DFT results

Calculations on NiPS$_4$ [P$\bar{1}$] with r²SCAN+rVV10 yield a maximum local spin magnetic moment μ$_{spin}$ within a sphere of 0.69 μB.
Calculations on Cs3Ce3PaSe8 [R-3m] with r²SCAN+rVV10 yield a n(Pa 5f) per atom summed over filled states of 1.8, a VBM-referenced center of mass of the occupied Pa 5f partial DOS of -1.00 eV, a n(Se 4p) per atom summed over filled states of 4.7 and a VBM-referenced center of mass of the occupied Se 4p partial DOS of -2.86 eV.
Calculations on Y$_4$Pd$_3$Al$_{16}$ [P4/mmm] with r²SCAN yield a n(Y 4d) per atom summed over filled states of 2.5, a DOS-weighted average of E − E$_F$ over occupied Y 4d states of -2.73 eV, a n(Pd 4d) per atom summed over filled states of 9.3, a DOS-weighted average of E − E$_F$ over occupied Pd 4d states of -4.80 eV, a n(Al 3p) per atom summed over filled states of 2.1 and a DOS-weighted average of E − E$_F$ over occupied Al 3p states of -3.58 eV.
Calculations on LiBaMoN3 [Cmcm] with HSE yield a calculated bandgap energy of 1.41 eV.